Q: What does rVV10 give for HfSn2S2Se4 [P3m1]?
A: The volume is 25.5 Å³ per atom.

Task: estimate the PET-OMAD-S (machine-learned potential) result for SnSi6C [Cm].
Answer: shear modulus (Hill average) 49.15 GPa, Young's modulus (Hill average) 125.7 GPa, Poisson's ratio (Hill average) 0.279, longitudinal speed of sound in a polycrystal 6.871 km/s, transverse speed of sound in a polycrystal 3.806 km/s and elastic Debye temperature 478.9 K